Calculated properties

ZrO₂ in the tetragonal P42/nmc structure with Y replacing 6.25% of the cations, charge-balanced by vacancies on 1.56% of the O sites (0% biaxial strain relative to the polar phase's (111) plane, lowest-energy orientation for this phase, one Zr₃₀Y₂O₆₃ SQS cell) was studied in HSE06 on r2SCAN+rVV10 geometries (remark: not checked against measurements), where its calculated energy gap (counting any defect levels) equals 5.7 eV.
Within HSE06 hybrid DFT, vanadium at the Zn position in zinc(II) oxide (charge +2, spin 1/2, about Cs symmetry, nucleus: Zn with 4 O at 1.93 to 2.09 Å, 3.31 Å from the atom with the most spin, mean of 2 alike) (remark: the isotropic part lacks core polarization) is found to have a ⁶⁷Zn principal hyperfine coupling constant (smallest in magnitude) of 4.16 MHz, an intermediate-magnitude principal value of the ⁶⁷Zn hyperfine tensor of 4.24 MHz and a ⁶⁷Zn principal hyperfine coupling constant (largest in magnitude) of 5.25 MHz.
Within LAK on r2SCAN geometries, an O atom (bonded to 3 In and 1 Ga; 3.96 Å from the defect) at interstitial H (charge -1; as H on metal; nearest metals Ga at 1.6 Å, In at 2.1 Å, Ga at 2.9 Å, Ga at 3.3 Å and Ga at 3.7 Å) in amorphous In-Ga-Zn-O (In:Ga:Zn = 2:1:1) (remark: such values missed their lab check; a learned potential made the glass; usually not the lowest form at this charge; includes a lasting rearrangement of the glass; the sign means little, as η is near 1) is found to have a ¹⁷O C_Q of 1.55 MHz.
interstitial H in amorphous In-Ga-Zn oxide (In:Ga:Zn = 5:1:3) (charge -1, with H bonded to Zn at 1.68 Å, In at 1.94 Å, and 2.27 Å from the nearest O) was studied in r2SCAN meta-GGA (remark: a learned potential made the glass; this method's wavenumbers just missed their lab check), where its highest hydrogen mode frequency, harmonic equals 1323 cm-1 and its Bader atomic charge of H equals -0.42 e.
Within HSE06 on r2SCAN geometries, an O atom (bonded to 1 In and 3 Zn; 3.01 Å from the defect) at an O vacancy holding two H (charge 0; as two H on metals; the missing O was bonded to 2 In, 1 Ga and 1 Zn; nearest metals In at 1.6 Å, Ga at 1.8 Å, Zn at 2.7 Å, In at 3.3 Å and Ga at 3.8 Å) in amorphous In-Ga-Zn-O (In:Ga:Zn = 1:3:2) (remark: such values missed their lab check; a learned potential made the glass; the structure isn't a minimum in HSE06; includes a lasting rearrangement of the glass) is found to have a ¹⁷O C_Q of -3.42 MHz.
the decomposition CH₃* → CH₂* + H* over Al-terminated γ-TiAl(110) was studied in rev-vdW-DF2, where its d_TS(C-H), breaking bond equals 1.58 angstrom, its absolute value of the transition-state imaginary frequency, frozen slab equals 540 cm-1, its net charge on the adsorbate at the saddle point (Bader partitioning) equals -1.67 e and its change in forward activation energy on including zero-point energy equals -0.13 eV.
Within rev-vdW-DF2//r2SCAN+rVV10, the reaction RuO4 → RuO3* + O* at a full inhibitor layer of butanal (bound by butanal → C4H7O* + ½ H2; 3.8 per nm²), less one molecule per cell, on clean (0001) facet of Ru (surface cell area 1.57 nm²) (remark: not checked against measurements; the inhibitors move aside, over an unknown barrier) is found to have a reaction energy with the products still adsorbed, referenced to the separated reactants of -3.86 eV.
Within ωB97M-V/C-PCM//B3LYP-D4, Si–N bond cleavage by aqueous H₂PO₄⁻ in the silicon nitride cluster model Si(NH₂)₂(OH)-NHSiH₃ (3 added explicit waters, c(etchant) = 1 mol/L, along the associative path) (remark: this method missed its lab check; the change with temperature is unreliable; ωB97M-V's Si-N barriers are far below those from measured etch rates) is found to have a log10 of the per-bond transition state theory rate in s⁻¹ at 80 °C in 1 M etchant of 3.9 and a log10 of the per-bond transition state theory rate in s⁻¹ at 160 °C in 1 M etchant of 3.7.
Within DD-PBE0 on HSE06 geometries, a complex of N at the O position and Si at the Hf position in monoclinic hafnia (charge +2, spin 1/2, on the O site with 3 Hf at a mean 2.08 Å, about C1 symmetry, nucleus: O with 3 Hf at 2.04 to 2.13 Å, 2.66 Å from the atom with the most spin) is found to have a ¹⁷O isotropic hyperfine coupling constant of -2.87 MHz, an anisotropic ¹⁷O hyperfine coupling constant b (A∥ = a + 2b) of -2.02 MHz, a ¹⁷O quadrupole coupling constant of 1.01 MHz and an integrated spin magnetization in the atom's Voronoi volume of 0.010 electrons.
Within scalar-relativistic ωB97M-V, an isolated Ti⁰–Ag⁰ atom pair (lowest state found, impact parameter b = 0, vs. E_cm) (remark: not checked against measurements) is found to have a distance of closest approach r_0 at E = 1000 eV of 0.599 angstrom and a distance of closest approach r_0 at E = 3000 eV of 0.4125 angstrom.
W on Al's site in GaAl7N8 (Cm) (an ordered alloy, on the 4b site with 4 N neighbours at a mean 1.89 Å) was studied in r2SCAN meta-GGA, where its nearest-neighbour W–N distance, charge state +3 equals 1.87 angstrom, its off-center distance of the W dopant, charge state +3 equals 0.04 angstrom, its nearest-neighbour W–N distance, charge state +2 equals 1.90 angstrom, its off-center distance of the W dopant, charge state +2 equals 0.11 angstrom, its nearest-neighbour W–N distance, charge state +1 equals 1.99 angstrom and its off-center distance of the W dopant, charge state +1 equals 0.18 angstrom.
Within HSE06 on r2SCAN geometries, an O atom (neighbours Zn at 1.95 Å (which has 4 O), Zn at 1.98 Å (4 O), Zn at 2.02 Å (4 O), Zn at 2.03 Å (4 O); 2.31 Å from the defect) at interstitial H (charge 0; as H on metal; nearest metals Zn at 1.7 Å, Zn at 1.7 Å, Zn at 2.4 Å, Zn at 2.7 Å and Zn at 2.8 Å) in amorphous indium zinc oxide with an atomic In:Zn ratio of 1:5 (remark: a learned potential made the glass; this form is never the stable one in HSE06) is found to have a s-orbital spin population in the atom's PAW sphere of 0.007 electrons and a p-electron spin moment of the atom within its PAW sphere of 0.163 electrons.
Within ωB97M-V//PBE0-D3(BJ), gaseous [MoCp(CO)3]2 is found to have a ground-state 2S+1 of 1.
an isolated Ni⁰–Kr⁰ atom pair (lowest state found, impact parameter b = 0, vs. E_cm) was studied in scalar-relativistic r2SCAN (remark: not checked against measurements), where its distance of closest approach r_0 at E = 1000 eV equals 0.582 angstrom and its distance of closest approach r_0 at E = 3000 eV equals 0.4041 angstrom.
an isolated Sc⁰–Os⁰ atom pair (lowest state found, impact parameter b = 0, vs. E_cm) was studied in scalar-relativistic Hartree-Fock (remark: not checked against measurements; lacks spin-orbit coupling, which matters here), where its distance of closest approach r_0 at E = 3 eV equals 1.837 angstrom, its distance of closest approach r_0 at E = 10 eV equals 1.538 angstrom, its distance of closest approach r_0 at E = 30 eV equals 1.310 angstrom and its distance of closest approach r_0 at E = 100 eV equals 1.065 angstrom.
Within r2SCAN with HSE06 band edges, B at the Ga position in alpha-gallium(III) oxide (R3̄c) (at the chemical-potential limit giving the lowest formation energy, Δμ(B) = -1.53 eV, Δμ(Ga) = -0.17 eV (elemental references)) (remark: an unsure finite-size correction; not checked against measurements) is found to have a formation energy at the VBM for charge state +4 of -1.34 eV.
Within DFT-LDA, the tetragonal polymorph of ZrO₂ (P42/nmc) with 6.25% of its cation sites taken by Y and 6.25% by Ta (0% biaxial strain relative to the polar phase's (001) plane, lowest-energy orientation for this phase, one Zr₂₈Y₂Ta₂O₆₄ SQS cell) (remark: the same calculation in r2SCAN+rVV10 missed its lab check) is found to have a tr(ε^S)/3 (static, relative) of 50.5, an ε_⊥ at constant strain (4-fold axis in-plane) of 70.6, a lowest principal static dielectric constant at constant strain of 21.3, an intermediate principal value of the clamped static dielectric tensor of 54.8 and a largest principal low-frequency dielectric constant, clamped (fixed strain) of 75.5.
the gas-phase reaction ScEt3 + NH3 → ScEt2(NH2) + C2H6 was studied in transition-state theory on PBE0-D3(BJ) (remark: not checked against measurements; the reactants first form a complex; the barrier from the reactants' complex may be much higher; at the collision or kT/h limit), where its log10 k_eff (s⁻¹) per molecule at 100 Pa co-reactant pressure and 200 °C equals 7.0.
cubic hafnium dodecaboride (Fm3̄m) (relaxed using the r2SCAN functional) was studied in LAK, where its ρ₀λ product (constant mean free path approximation) equals 13.0 ×10⁻¹⁶ Ω m².
zinc blende AlN co-doped with 12.5% Mg and 12.5% Hf on the cation sites (stress-free, Al₃₆Mg₆Hf₆N₄₈ SQS supercell, one configuration) was studied in DFT (PBEsol) (remark: not checked against measurements), where its a lattice parameter equals 4.485 angstrom.
Within LAK on r2SCAN geometries, an O atom (bonded to 2 Ga and 1 Zn; to 2 Ga and 2 Zn without the defect; 2.46 Å from the defect) at an O vacancy holding one H (charge +1; as H on metal; the missing O was bonded to 1 In, 2 Ga and 1 Zn; nearest metals Ga at 2.0 Å, Ga at 2.2 Å, Zn at 2.2 Å, In at 2.6 Å and Ga at 2.9 Å) in amorphous In-Ga-Zn-O (In:Ga:Zn = 2:3:1) (remark: such values missed their lab check; a learned potential made the glass; includes a lasting rearrangement of the glass) is found to have a ¹⁷O C_Q of 5.89 MHz.
vacancy-compensated Pb-doped Pca2₁ ZrO₂, Pb on 9.38% of cation sites and vacancies on 4.69% of O sites (stress-free, Zr₂₉Pb₃O₆₁ SQS supercell, one configuration) was studied in HSE06 hybrid DFT (remark: not checked against measurements), where its a lattice parameter equals 5.324 angstrom, its b-axis length equals 5.061 angstrom and its c-axis lattice constant equals 5.152 angstrom.
Within LAK + Boltzmann transport with a constant relaxation time, B11 TiAu (relaxed using the r2SCAN functional) (remark: the same calculation in r2SCAN missed its lab check on Hall coefficients for a constant mean free path; so anisotropic that a polycrystal's value can lie far from the mean) is found to have an initial slope dρ_H/dB of the ordinary Hall resistivity for B ∥ a at 295 K (negative if electron-like) of 0.242 ×10⁻¹⁰ m³/C, a low-field ordinary Hall coefficient R_H at 295 K for B ∥ c of 1.67 ×10⁻¹⁰ m³/C and an ordinary Hall effect (OHE) coefficient averaged over orientations at 295 K (weak field, negative for electrons) of 0.719 ×10⁻¹⁰ m³/C.
Substitutional Sc in rhodium metal was studied in r2SCAN meta-GGA (remark: the same calculation in PBEsol missed its lab check), where its relaxation volume equals 4.2 Å^3, its slope of the defect formation energy versus biaxial strain in the (111) plane (tensile positive) equals -107 meV/% and its ∂E_form/∂ε for [100] uniaxial loading with free lateral relaxation, tensile strain positive equals -28 meV/%.
Within PBEsol on HSE06 geometries, a complex of a vacant Ga site and a vacant N site in gallium(III) nitride (charge +3, spin 3/2, about Cs symmetry, nucleus: Ga with 4 N at 1.93 to 1.94 Å, 1.93 Å from the atom with the most spin) (remark: a state with opposed spins is lower; the ground state is unsure; the isotropic part lacks core polarization) is found to have an isotropic hyperfine parameter a(⁶⁹Ga) of -31.9 MHz and a ⁶⁹Ga anisotropic hyperfine parameter b (A∥ = a + 2b) of -0.61 MHz.
the reaction AlH(EtCp)* → AlH* + (EtCp)* on Al-terminated RuAl(100) was studied in r2SCAN+rVV10//rev-vdW-DF2 (remark: this method puts whole depositions too far uphill), where its reaction energy for separately adsorbed reactants and products equals 0.29 eV.
Within DFT-LDA, wurtzite AlN alloyed with Zn and Ta at 8.33% and 4.17% of the cation sites, respectively (stress-free, Al₄₂Zn₄Ta₂N₄₈ SQS supercell, one configuration, monodomain) (remark: the same calculation in r2SCAN+rVV10 missed its lab check) is found to have a piezoelectric coefficient d33 of 7.3 pm/V, a piezoelectric coefficient d31 of -3.0 pm/V, a piezoelectric coefficient d15 of -3.3 pm/V and a d33,f (clamped film, along c) of 5.22 pm/V.
gaseous Ta(NtBu)Br2 (name: dibromo(tert-butylimido)tantalum) was studied in ωB97M-V without VV10//ωB97X-D3(BJ), where its molecular dipole moment equals 1.58 D.
Within r2SCAN+rVV10, initially clean Cu(100) after adsorption of 1.0 H atoms per nm² (1.01 nm² supercell) is found to have a q_H from Bader charge analysis, averaged over added H with 4 Cu in the first coordination shell of -0.30 e and an average H–Cu bond length of added H bonded to 4 Cu of 1.861 angstrom.
monolayer SnTe in the SnS structure (uniform polarization reversal at fixed lattice) was studied in r2SCAN meta-GGA (remark: not checked against measurements), where its E_barrier (polarization switching) equals 30.26 meV per 4-atom cell.
Within LAK, CoPdP (P4/nmm) (r2SCAN structure) is found to have a (ρ₀λ)_a, constant mean free path of 32.4 ×10⁻¹⁶ Ω m², a resistivity–mean free path product for transport along c, constant-λ approximation of 32.6 ×10⁻¹⁶ Ω m² and a product of bulk resistivity and electron mean free path ρ_0λ (constant λ, conductivity averaged over directions) of 32.5 ×10⁻¹⁶ Ω m².
Within CCSD(T)//ωB97X-D3(BJ), the gas-phase dissociation CrO2Cl(NH2) → CrO2Cl + NH2 (remark: not checked against measurements; some of this molecule's thresholds have a large triples correction; spin-contaminated) is found to have a bond strength (BDE, 0 K) of 3.44 eV.